Computed values

Within BEEF-vdW, CuAsSe4 (C2/m, No. 12) is found to have a DOS within ~0.2 eV of EF of 0.512 states/eV per atom. Ta5Mn4Ir (P4/mmm) was studied in MACE-MPA-0 (machine-learned potential), where its lowest zone-centre optic mode frequency (negative when imaginary) equals 46.85 cm^-1. Hf2Zr2Al3 (P6/mmm) was studied in HSE06, where its DOS within ~0.2 eV of EF equals 0.300 states/eV per atom. HfSn2S5Se (Cm, No. 8) was studied in TM (remark: doubtful: it includes the strain energy of another functional's geometry), where its enthalpy of formation equals -0.86 eV per atom. ReSn3S6Se2 (Pm, No. 6) was studied in HSE06, where its calculated electronic band gap equals 0.00 eV. Within LDA, the Co-Al compound Co5Al6 (Immm, No. 71) (+0.8% [100] uniaxial strain) is found to have a DOS within ~0.4 eV of EF of 0.474 states/eV per atom. Within PBEsol, the Ba-Ru-Au compound Ba4RuAu (C2/m, No. 12) is found to have an enthalpy of formation of -0.05 eV per atom. Within rev-vdW-DF2, alpha-carbon monoxide is found to have a V/N of 21.1 Å³/atom. AlB2-type VB2 (P6/mmm) was studied in r2SCAN (remark: without LO-TO splitting), where its maximum zone-center phonon frequency (no LO-TO splitting) equals 938 cm^-1. Within PBEsol, the Ti-Ir-Ni compound Ti4IrNi3 (R-3m, No. 166) (biaxially strained by -1.6% in the (0001) plane) is found to have a calculated electronic band gap of 0.00 eV. Within vdW-DF-C09, the Nb-W-Mo compound Nb3W4Mo (P4/mmm, No. 123) (-3% [110] uniaxial strain) is found to have a calculated electronic band gap of 0.00 eV. Within SCAN+rVV10, TiPtS3Se (Pm, No. 6) is found to have an enthalpy of formation of -0.99 eV per atom. the Pt-Au compound PtAu5 (P-62m, No. 189) (-2% [1-100] uniaxial strain) was studied in r2SCAN, where its average transverse strain equals 0.745 %. Within AM05, Ag2CdSiS2Se2 (C2, No. 5) (biaxially strained by +1.6% in the (001) plane) is found to have a calculated electronic band gap of 0.61 eV. Within LDA, Co5Ni2Si2Ge2 (P3m1, No. 156) is found to have a V/N of 11.1 Å³/atom. K2MnGeF6 (R-3) (+2% biaxial strain in the (0001) plane, other dimensions held) was studied in PBEsol, where its maximum local spin moment equals 4.514 μ_B, its E_strain equals 4.268 meV atom⁻¹ and its mean in-plane stress (negative in compression) equals 2.683 GPa.